First-principles data

Compound, Symmetry, Case, Theory, Remark, Result
WMoRu6, P-6m2, "neutral W-on-Ru antisite (site 2 of 2), 24-atom cell", WC, -, density of states within about 0.4 eV of the Fermi level 0.886 states/eV per atom
tetragonal Li2Sn5, #127, "bismuth on the tin site (site 2 of 2), 5% Bi doping", LDA, doubtful, density of states within about 0.4 eV of the Fermi level 0.374 states/eV per atom
orthorhombic Ti2Ni2SnSi, #31, -, PBEsol, -, density of states within about 0.4 eV of the Fermi level 0.629 states/eV per atom
tetragonal Fe2PtNi9, #123, -, r2SCAN, -, density of states within about 0.4 eV of the Fermi level 0.862 states/eV per atom; spin polarisation near the Fermi level -60.40 %; largest spin moment on one atom 3.161 μB
Li2Si, R-3m, "neutral Si vacancy, 24-atom cell", PBEsol, -, density of states within about 0.4 eV of the Fermi level 0.263 states/eV per atom
monoclinic HfZr2TiSi4, #6, "neutral oxygen interstitial, 32-atom simulation cell", r2SCAN, -, density of states within about 0.4 eV of the Fermi level 0.355 states/eV per atom
orthorhombic TiNbW2Al12, #69, "mercury on the aluminum site (next to 8 Al, 1 Nb, 1 Ti and 2 W), site fraction 1/24", LDA, "doubtful: the average over energy may be far from the value at the Fermi level itself, and can even change the other way", density of states within about 0.4 eV of the Fermi level 0.329 states/eV per atom
hexagonal LaPtIn, #189, -, PBEsol, -, density of states within about 0.4 eV of the Fermi level 0.662 states/eV per atom